Calculated properties

We ran r²SCAN with HSE06 band edges on titanium replacing zinc (Ti_{Zn}) in zinc-blende ZnS (F-43m, cubic) (remark: less sure for a partly filled d or f shell; the host's gap may be too narrow; this method missed its lab check) and found that its (2+/+) double donor level above the valence band is 0.95 eV, its (2+/+) double donor level below the conduction band is 2.43 eV, its (+/0) donor level above the valence band is 1.95 eV and its (+/0) donor level below the conduction band is 1.43 eV.
We ran DD-RSH-CAM + a hydrogenic model with r²SCAN's band mass on Zr on Pb's site in rock-salt PbSe (Fm-3m) (remark: spin-orbit coupling matters here, and is left out; less sure for a partly filled d or f shell; this method missed its lab check) and found that its (2+/+) double donor level above the valence band is 0.54 eV, its (2+/+) double donor level below the conduction band is 0.00 eV, its (+/0) donor level above the valence band is 0.54 eV and its (+/0) donor level below the conduction band is 0.00 eV.
We ran r²SCAN with HSE06 band edges on chromium replacing aluminum (Cr_{Al}) in YAG (yttrium aluminum garnet) (Ia-3d, cubic) (at the 16a Wyckoff position with 6 O nearest neighbours, average distance 1.92 Å) (remark: less sure for a partly filled d or f shell; the carriers may be the host's own; a charge may not be stable; the host's gap may be too narrow; this method missed its lab check) and found that its (0/-) acceptor level above the valence band is 6.09 eV and its (0/-) acceptor level below the conduction band is 0.17 eV.
We ran r²SCAN with HSE06 band edges on palladium replacing aluminum (Pd_{Al}) in luzonite Ga0.75Al0.25As (P-43m, cubic) (alloy with ordered site occupancies) (remark: less sure for a partly filled d or f shell; a charge may not be stable) and found that its (2+/+) double donor level above the valence band is 0.02 eV and its (2+/+) double donor level below the conduction band is 1.65 eV.
When germanium replacing sulfur (Ge_{S}) in ordered ZnSe0.25S0.75 (P-43m, cubic) (alloy with ordered site occupancies) is calculated with r²SCAN with HSE06 band edges (remark: the host's gap may be too narrow), the (+/0) donor level above the valence band is 0.84 eV, the (+/0) donor level below the conduction band is 2.19 eV, the (0/-) acceptor level above the valence band is 1.83 eV, the (0/-) acceptor level below the conduction band is 1.21 eV, the (-/2-) double acceptor level above the valence band is 2.52 eV and the (-/2-) double acceptor level below the conduction band is 0.51 eV.
When an interstitial carbon atom (C_{i}) in m-zirconium dioxide (net spin moment: 1 μB for charge -3, 0 μB for charge -4, metastable defect configuration for charge -4) is calculated with HSE06 (remark: one charge is never the lowest (negative U); the same atoms are lower as another defect), the (3-/4-) transition level above the valence band is 4.24 eV and the (3-/4-) transition level below the conduction band is 1.05 eV.
When Cr on Hf's site in HfZrO4 (Pc) (net spin 1 μB at charge +1 and 2 μB at charge 0) is calculated with DD-r²SCAN, the (+/0) donor level above the valence band is 1.20 eV and the (+/0) donor level below the conduction band is 5.13 eV.
We ran r2SCAN on Cr on B's site in cubic BAs (F-43m) (net spin 3 μB at charge 0 and 4 μB at charge -1) (remark: this method missed its lab check) and found that its (0/-) acceptor level above the valence band is 1.04 eV and its (0/-) acceptor level below the conduction band is 0.34 eV.
We ran PBEsol on r²SCAN geometries on an extra Co atom in ordinary-density amorphous SiO2 built by bond switching (mean over the most stable site of each cell) (remark: not checked against measurements; the glass is a bond-switching model; charge or spin leaves the guest in some cells; inside a band) and found that its (3+/2+) triple donor level above the valence band is -1.35 eV.
We ran r2SCAN on Si on Hf's site in HfSiO4 (I41/amd) (net spin 1 μB at charge +1 and 0 μB at charge 0) (remark: the same atoms are lower as another defect; this method missed its lab check) and found that its (+/0) donor level above the valence band is 0.08 eV and its (+/0) donor level below the conduction band is 5.92 eV.
When selenium replacing antimony (Se_{Sb}) in cubic gallium antimonide is calculated with r²SCAN+rVV10 with HSE06 band edges (remark: an unsure finite-size correction; not converged with the cell's size; spin-orbit coupling matters here, and is left out; this method missed its lab check), the (+/0) donor level above the valence band is 0.86 eV and the (+/0) donor level below the conduction band is 0.02 eV. In experiments on GaSb (phase not stated), the defect level below the conduction band is 0.07 eV (for Se, 77 K, donor, electrical measurements).
We ran HSE06 on calcium replacing aluminum (Ca_{Al}) in alpha-aluminium fluoride (R-3c, rhombohedral) (remark: the host's gap may be too narrow; not checked against measurements) and found that its (0/-) acceptor level above the valence band is 1.25 eV and its (0/-) acceptor level below the conduction band is 9.30 eV.
When germanium replacing aluminum (Ge_{Al}) in ordered In0.5Al0.5P (P-4m2, tetragonal) is calculated with HSE06 (remark: a charge may not be stable; this method missed its lab check), the (+/0) donor level above the valence band is 1.92 eV, the (+/0) donor level below the conduction band is 0.35 eV, the (0/-) acceptor level above the valence band is 2.09 eV and the (0/-) acceptor level below the conduction band is 0.17 eV.
When interstitial Ti in Dy2O3 (Ia-3) is calculated with r²SCAN with HSE06 band edges (remark: a lower state may be missing; less sure for a partly filled d or f shell; the host's gap may be too narrow), the (2+/+) double donor level above the valence band is 4.01 eV, the (2+/+) double donor level below the conduction band is 1.44 eV, the (+/0) donor level above the valence band is 5.23 eV and the (+/0) donor level below the conduction band is 0.22 eV.
We ran HISS on tantalum replacing gallium (Ta_{Ga}) in beta-gallium(III) oxide (Ga sublattice position coordinated by 6 O atoms, mean separation 2.00 Å, total spin magnetization 0 μB (charge state +2), 1 μB (charge state +1)) (remark: this method missed its lab check) and found that its (2+/+) double donor level above the valence band is 4.40 eV and its (2+/+) double donor level below the conduction band is 0.99 eV.
When selenium replacing nitrogen (Se_{N}) in ordered In0.125Al0.875N (Cm, monoclinic) (alloy with ordered site occupancy, 2a crystallographic site with 4 adjacent aluminum atoms, 1.94 Å away on average) is calculated with HSE06 + a hydrogenic model with r²SCAN's band mass (remark: the host's gap may be too narrow; this method missed its lab check), the (+/0) donor level above the valence band is 4.49 eV and the (+/0) donor level below the conduction band is 0.05 eV.
We ran r2SCAN on Si on Hf's site next to W on Hf's site in monoclinic HfO2 (P21/c) (in its lowest form at each charge) (remark: not checked against measurements) and found that its (2+/+) double donor level above the valence band is 2.56 eV, its pressure dependence of the (+2/+1) level above E_V, d(E_T − E_V)/dP is 14 meV/GPa and its pressure coefficient of the (+2/+1) transition level relative to the conduction band, as depth below the CBM is -9 meV/GPa.
We ran PBEsol on r²SCAN geometries on chromium interstitial in hydrogenated SiCN glass, 39 at.% hydrogen (mean over the most stable site of each cell) (remark: not checked against measurements; the glass is a bond-switching model) and found that its (2+/+) double donor level above the valence band is 0.98 eV and its (+/0) donor level above the valence band is 1.28 eV.
We ran r2SCAN on W_i in amorphous LaAlO3 (mean over the most stable site of each cell) (remark: not checked against measurements; a learned potential made the glass) and found that its (6+/5+) transition level above the valence band is 1.79 eV, its (5+/4+) transition level above the valence band is 1.87 eV, its (4+/3+) transition level above the valence band is 2.43 eV, its (3+/2+) triple donor level above the valence band is 2.86 eV, its (2+/+) double donor level above the valence band is 3.18 eV and its (+/0) donor level above the valence band is 3.29 eV.
We ran r2SCAN on Al_i in amorphous La2Hf2O7 (mean over the most stable site of each cell) (remark: not checked against measurements; a learned potential made the glass; charge or spin leaves the guest in some cells; a charge between them is left out, as it didn't stay on the guest) and found that its (3+/+) transition level above the valence band is 3.58 eV.
When Ni_i in amorphous La2Si2O7 (mean over the most stable site of each cell) is calculated with r²SCAN+rVV10 on r²SCAN geometries (remark: not checked against measurements; a learned potential made the glass), the (3+/2+) triple donor level above the valence band is 0.48 eV, the (2+/+) double donor level above the valence band is 2.08 eV, the (+/0) donor level above the valence band is 3.20 eV and the (0/-) acceptor level above the valence band is 4.10 eV.
When an interstitial platinum atom (Pt_{i}) in alpha-bismuth(III) selenide is calculated with G₀W₀@r²SCAN + r²SCAN+rVV10 relaxation energies (remark: a lower state may be missing; spin-orbit coupling matters here, and is left out; less sure for a partly filled d or f shell; not converged with the cell's size; not checked against measurements), the (2+/0) transition level above the valence band is 0.30 eV.
When the fluorine–gallium complex (F_{O}–Ga_{Sn}) in cassiterite (stannic oxide) (global-minimum configuration found for each charge state) is calculated with HSE06 (remark: not checked against measurements), the (+/0) donor level above the valence band is 0.38 eV, the pressure dependence of the (+1/0) level above E_V, d(E_T − E_V)/dP is -8 meV/GPa and the pressure coefficient of the (+1/0) transition level relative to the conduction band, as depth below the CBM is 63 meV/GPa.
When an interstitial iron atom (Fe_{i}) in alpha-aluminum oxide (global-minimum configuration found for each charge state) is calculated with HSE06 (remark: the spin is unsure; not checked against measurements), the (2+/+) double donor level above the valence band is 4.67 eV, the pressure dependence of the (+2/+1) level above E_V, d(E_T − E_V)/dP is 11 meV/GPa and the pressure coefficient of the (+2/+1) transition level relative to the conduction band, as depth below the CBM is 40 meV/GPa.
We ran r²SCAN with HSE06 band edges on an interstitial tantalum atom (Ta_{i}) in bromellite (beryllia) (remark: a lower state may be missing; spin-orbit coupling matters here, and is left out; less sure for a partly filled d or f shell; a charge may not be stable; the host's gap may be too narrow) and found that its (0/-) acceptor level above the valence band is 7.00 eV and its (0/-) acceptor level below the conduction band is 2.57 eV.
When ruthenium replacing indium (Ru_{In}) in ordered In0.25Al0.75As (P-43m, cubic) (alloy with ordered site occupancies) is calculated with DD-RSH-CAM (remark: less sure for a partly filled d or f shell), the (+/0) donor level above the valence band is 0.79 eV, the (+/0) donor level below the conduction band is 1.47 eV, the (0/-) acceptor level above the valence band is 1.38 eV, the (0/-) acceptor level below the conduction band is 0.87 eV, the (-/2-) double acceptor level above the valence band is 1.76 eV and the (-/2-) double acceptor level below the conduction band is 0.50 eV.
We ran r2SCAN on an oxygen interstitial (O_{i}) in rock-salt magnesia (total spin moment of 1 μB in the -1 charge state and 0 μB in the -2 charge state) (remark: one charge is never the lowest (negative U); this method missed its lab check) and found that its (-/2-) double acceptor level above the valence band is 4.10 eV and its (-/2-) double acceptor level below the conduction band is 1.59 eV.
We ran r²SCAN with HSE06 band edges on phosphorus replacing magnesium (P_{Mg}) in ordered Mg0.125Zn0.875Se (F-43m, cubic) (alloy with ordered site occupancies) (remark: a charge may not be stable; the host's gap may be too narrow) and found that its (2+/+) double donor level above the valence band is 0.53 eV and its (2+/+) double donor level below the conduction band is 1.97 eV.
We ran DD-RSH-CAM on an interstitial chromium atom (Cr_{i}) in Al7BN8 (Cm, monoclinic) (alloy with ordered site occupancies) (remark: a lower state may be missing; less sure for a partly filled d or f shell; a charge may not be stable; this method missed its lab check) and found that its (0/-) acceptor level above the valence band is 4.55 eV, its (0/-) acceptor level below the conduction band is 1.34 eV, its (-/2-) double acceptor level above the valence band is 4.74 eV, its (-/2-) double acceptor level below the conduction band is 1.16 eV, its (2-/3-) triple acceptor level above the valence band is 4.74 eV and its (2-/3-) triple acceptor level below the conduction band is 1.16 eV.
When magnesium replacing aluminum (Mg_{Al}) in ordered Ga0.5Al0.5Sb (P-4m2, tetragonal) (alloy with ordered site occupancies) is calculated with r²SCAN+rVV10 with HSE06 band edges + a hydrogenic model with r²SCAN's band mass (remark: spin-orbit coupling matters here, and is left out; this method missed its lab check), the (0/-) acceptor level above the valence band is 0.02 eV and the (0/-) acceptor level below the conduction band is 1.07 eV.
We ran r²SCAN+rVV10 with HSE06 band edges on beryllium replacing arsenic (Be_{As}) in arsenic selenide (As2Se3) (C2/m, monoclinic) (4i Wyckoff site, 6 Se neighbours, mean distance 2.68 Å) (remark: a charge may not be stable; this method missed its lab check) and found that its (+/-) transition level above the valence band is 0.04 eV and its (+/-) transition level below the conduction band is 1.02 eV.
We ran r²SCAN with HSE06 band edges on palladium replacing scandium (Pd_{Sc}) in ordered Sc0.125Al0.875N (Cm, monoclinic) (alloy with ordered site occupancies) (remark: less sure for a partly filled d or f shell; the host's gap may be too narrow) and found that its (-/2-) double acceptor level above the valence band is 3.81 eV and its (-/2-) double acceptor level below the conduction band is 1.54 eV.